Computed values

cubic tantalum(IV) carbide in #225, H at a vacancy trap on the C sublattice
functional: RPBE on rescaled r2SCAN geometries
remark: not checked against measurements
log10 of the vacancy-to-host-atom ratio at which half of the hydrogen is trapped at 100 °C: -28.7
log10 of the vacancy-to-host-atom ratio at which half of the hydrogen is trapped at 400 °C: -16.0
log10 of the vacancy-to-host-atom ratio at which half of the hydrogen is trapped at 800 °C: -10.1

orthorhombic nickel monosilicide in #62, H at a vacancy trap on the Si sublattice
functional: PBEsol on rescaled r2SCAN geometries
remark: not checked against measurements
log10 of the vacancy-to-host-atom ratio at which half of the hydrogen is trapped at 100 °C: -16.3
log10 of the vacancy-to-host-atom ratio at which half of the hydrogen is trapped at 400 °C: -9.2
log10 of the vacancy-to-host-atom ratio at which half of the hydrogen is trapped at 800 °C: -5.9

hexagonal tantalum diboride in #191, H at a vacancy trap on the Ta sublattice
functional: r²SCAN
remark: not checked against measurements; the real crystal is probably full of vacancies, unlike this ideal one
log10 of the vacancy-to-host-atom ratio at which half of the hydrogen is trapped at 100 °C: -16.3
log10 of the vacancy-to-host-atom ratio at which half of the hydrogen is trapped at 400 °C: -9.5
log10 of the vacancy-to-host-atom ratio at which half of the hydrogen is trapped at 800 °C: -6.4

hexagonal zirconium boride in #191, H at a vacancy trap on the B sublattice
functional: RPBE on rescaled r2SCAN geometries
remark: not checked against measurements
log10 of the vacancy-to-host-atom ratio at which half of the hydrogen is trapped at 100 °C: -26.0
log10 of the vacancy-to-host-atom ratio at which half of the hydrogen is trapped at 400 °C: -14.8
log10 of the vacancy-to-host-atom ratio at which half of the hydrogen is trapped at 800 °C: -9.6

hexagonal cobalt metal in #194, H–vacancy complex, ferromagnetic state
functional: PBEsol on rescaled RPBE geometries
remark: not checked against measurements
log10 of the vacancy-to-host-atom ratio at which half of the hydrogen is trapped at 100 °C: -4.5
log10 of the vacancy-to-host-atom ratio at which half of the hydrogen is trapped at 400 °C: -2.9
log10 of the vacancy-to-host-atom ratio at which half of the hydrogen is trapped at 800 °C: -2.2

RhSi in Pnma, H trapped at a vacancy of Rh
functional: RPBE on rescaled r2SCAN geometries
remark: not checked against measurements
log10 of the vacancy-to-host-atom ratio at which half of the hydrogen is trapped at 100 °C: -6.3
log10 of the vacancy-to-host-atom ratio at which half of the hydrogen is trapped at 400 °C: -3.5
log10 of the vacancy-to-host-atom ratio at which half of the hydrogen is trapped at 800 °C: -2.2

cubic RuTi in #221, H at a vacancy trap on the Ru sublattice
functional: r²SCAN
remark: not checked against measurements
log10 of the vacancy-to-host-atom ratio at which half of the hydrogen is trapped at 100 °C: -13.6
log10 of the vacancy-to-host-atom ratio at which half of the hydrogen is trapped at 400 °C: -7.6
log10 of the vacancy-to-host-atom ratio at which half of the hydrogen is trapped at 800 °C: -4.8

ScAl in Pm-3m, H trapped at a vacancy of Al
functional: RPBE on rescaled r2SCAN geometries
remark: not checked against measurements
log10 of the vacancy-to-host-atom ratio at which half of the hydrogen is trapped at 100 °C: -8.4
log10 of the vacancy-to-host-atom ratio at which half of the hydrogen is trapped at 400 °C: -4.9
log10 of the vacancy-to-host-atom ratio at which half of the hydrogen is trapped at 800 °C: -3.2

tetragonal TiAlN2 in #141, H at a vacancy trap on the Al sublattice
functional: RPBE on rescaled r2SCAN geometries
remark: not checked against measurements; the lone vacancy reconstructs, with one Ti atom moved from its own site to a site of Al
log10 of the vacancy-to-host-atom ratio at which half of the hydrogen is trapped at 100 °C: -27.6
log10 of the vacancy-to-host-atom ratio at which half of the hydrogen is trapped at 400 °C: -15.3
log10 of the vacancy-to-host-atom ratio at which half of the hydrogen is trapped at 800 °C: -9.6

cubic aluminium in #225, H–vacancy complex
functional: RPBE on rescaled r2SCAN geometries
remark: not checked against measurements
log10 of the vacancy-to-host-atom ratio at which half of the hydrogen is trapped at 100 °C: -6.1
log10 of the vacancy-to-host-atom ratio at which half of the hydrogen is trapped at 400 °C: -3.6
log10 of the vacancy-to-host-atom ratio at which half of the hydrogen is trapped at 800 °C: -2.4

cubic vanadium(IV) carbide in #225, H at a vacancy trap on the V sublattice
functional: RPBE on rescaled r2SCAN geometries
remark: not checked against measurements; run without spin, though r2SCAN would give the crystal moments; the lone vacancy reconstructs, with host C displaced off the lattice sites
log10 of the vacancy-to-host-atom ratio at which half of the hydrogen is trapped at 100 °C: -26.6
log10 of the vacancy-to-host-atom ratio at which half of the hydrogen is trapped at 400 °C: -14.6
log10 of the vacancy-to-host-atom ratio at which half of the hydrogen is trapped at 800 °C: -9.2

hexagonal tungsten monocarbide in #187, H at a vacancy trap on the C sublattice
functional: r²SCAN
remark: not checked against measurements
log10 of the vacancy-to-host-atom ratio at which half of the hydrogen is trapped at 100 °C: -6.1
log10 of the vacancy-to-host-atom ratio at which half of the hydrogen is trapped at 400 °C: -3.7
log10 of the vacancy-to-host-atom ratio at which half of the hydrogen is trapped at 800 °C: -2.7